Simulation summary

| Crystal | Symmetry | Case | Theory | Result |
|---|---|---|---|---|
| copper(II) tungstate | P-1, triclinic | (010) biaxial strain, ε = +3% | CHGNet 0.3.0+D3(BJ) (machine-learned potential) | E(ε) − E(0) 7.722 meV per atom; average in-plane normal stress (+ tensile, − compressive) 3.529 GPa |
| yttrium platinum bismuthide | F-43m, cubic | - | optB88-vdW | cell volume per atom 25.7 Å³ per atom |